* CsRbIBr (Imm2): HSE06 (remark: doubtful: it includes the strain energy of another functional's geometry) mixing energy relative to CsRbBr₂ and CsRbI₂ in the P6̄m2 structure 9.139 meV per atom